Computed values

| formula | space group | case | functional | remark | mean atomic volume [Å3/atom] |
|---|---|---|---|---|---|
| GaLuO3 | Cm | - | MACE-MPA-0+D3(BJ) (machine-learned potential) | doubtful: the cells may differ in a second way, such as a distortion that only some of them made, so their differences needn't come from the stated change | 11.4 |
| orthorhombic Hg2CdTe3 | Imm2 | - | PBEsol | - | 34.5 |
| monoclinic Ca4SbNbS8 | C2/m | - | PET-MAD-S 1.6 (machine-learned potential) | - | 24.5 |
| Mn2Co3NiO6 | C2/m | - | PBE+U | - | 11.9 |
| orthorhombic Ti2SiGe | Pmmm | - | PET-OMAD-S (machine-learned potential) | - | 14.8 |
| tetragonal Au2AgN | P4/mmm | - | SCAN | - | 19.3 |
| orthorhombic NiPtFe2 | Pmmm | under biaxial strain of +3% in the (001) plane | SevenNet-0 (machine-learned potential) | - | 12.9 |
| trigonal ScInO3 | P3m1 | - | LDA | - | 11.4 |